Simulation summary

SnSi3O8 (C2/m, No. 12) by GGA-PBEsol => effective mass of electrons 0.36 m_0
K2Si2O5 (I41/a, No. 88), ε_biax = +2% in the (110) plane, all other strains zero by PBE+D3 => effective mass of electrons 0.51 m_0
La2AlTaO7 (Cmmm, No. 65) by RPBE => effective mass of electrons 0.29 m_0
WMoS2Se2 (Pm, No. 6), +3% isotropic strain within the (001) plane by GFN1-xTB (tight binding) (remark: doubtful: it relaxed to a cell whose proportions differ from the given one's by over 8%) => effective mass of electrons 0.74 m_0
AlIn2GaO6 (R3, No. 146) by GGA-PBEsol => effective mass of electrons 0.23 m_0
AuSbO2 (P3m1, No. 156) by PBEsol+D3(BJ) (remark: doubtful) => effective mass of electrons 0.90 m_0
Mg4Al6O12S (I-43m, No. 217) by GGA-PBE => effective mass of electrons 0.39 m_0
K2PdC2 (P-3m1, No. 164) by rSCAN => effective mass of electrons 0.39 m_0
SnSiO4 (P63mc, No. 186) by AM05 => effective mass of electrons 0.53 m_0
TiSiO4 (I-4, No. 82) by GGA-PBEsol (remark: doubtful) => effective mass of electrons 3.57 m_0
CdSnO3 (R32), on the lattice of ZnSnO3 by GGA-PBEsol => effective mass of electrons 0.21 m_0
CdZnSe2 (P63mc, No. 186), ε_biax = +3% in the (0001) plane, all other strains zero by vdW-DF-C09 => effective mass of electrons 0.07 m_0
MgZnIn4O8 (F-43m, No. 216) by GGA-PBE => effective mass of electrons 0.20 m_0
Li5Cl4Br (R-3m, No. 166) by BLYP => effective mass of electrons 0.47 m_0
AsGa2Al5N8 (P-42m, No. 111) by vdW-DF (remark: doubtful: the gap is so narrow that the bands may be inverted) => effective mass of electrons 0.47 m_0
InGaS2 (Pmn21, No. 31) by GGA-PBEsol => effective mass of electrons 0.27 m_0
Ca2WMoO8 (C2, No. 5), uniaxially strained by -1.2% along [010] by optB88-vdW (remark: doubtful) => effective mass of electrons 4.63 m_0
Ba2TiSnO6 (Pmm2, No. 25), +1% isotropic strain within the (010) plane by GGA-PBEsol => effective mass of electrons 0.38 m_0
Si3GeO8 (Pmmm, No. 47) by r2SCAN+rVV10 => effective mass of electrons 0.45 m_0
SrAg2ZrSe4 (Cmm2, No. 35) by r²SCAN (remark: doubtful: it relaxed to a cell whose proportions differ from the given one's by over 8%) => effective mass of electrons 0.57 m_0
ferroelectric LiTaO3 (R3c, No. 161) by r²SCAN => effective mass of electrons 1.09 m_0
Sr2Zr2O3Se3 (Pmmm, No. 47) by GGA-PBE (remark: doubtful) => effective mass of electrons 0.21 m_0
Sn3PtS8 (P-3m1), on the lattice of Sn3PtSe8 by rVV10 (remark: doubtful) => effective mass of electrons 0.54 m_0
Sc2YGaN4 (Pmmm, No. 47) by GGA-PBEsol (remark: doubtful) => effective mass of electrons 0.21 m_0
HfSnCl8 (P2, No. 3), uniaxially strained by -4.5% along [100] by PBE+D3(BJ) (remark: doubtful) => effective mass of electrons 3.42 m_0
TaNb2BiO10 (Amm2, No. 38) by GGA-PBE => effective mass of electrons 1.01 m_0
8H-SiC (P63mc, No. 186), uniaxially strained by -1.6% along [1-100] by GFN1-xTB (tight binding) => effective mass of electrons 0.53 m_0 [experimental value: unstrained SiC (phase not stated): electron mass = 0.6 m_e (mean value)]
MgZn2O3 (R3, No. 146) by revTPSS => effective mass of electrons 0.21 m_0
YScAlN3 (P3m1, No. 156) by LDA (remark: doubtful: the gap is so narrow that the bands may be inverted) => effective mass of electrons 0.28 m_0
lonsdaleite (C) (P63/mmc), +0.8% biaxial strain in the (0001) plane by revPBE+D3(BJ) => effective mass of electrons 0.36 m_0 [experimental value: unstrained C (diamond, Fd-3m): electron mass = 0.386 m_e (single crystal, conductivity, time-resolved cyclotron resonance)]
Ba2ZrPbO6 (P4/mmm, No. 123) by AM05 => effective mass of electrons 0.19 m_0
MgHgZn2Te4 (P-4m2, No. 115), uniaxially strained by -2.25% along [100] by PBE+D3 => effective mass of electrons 0.08 m_0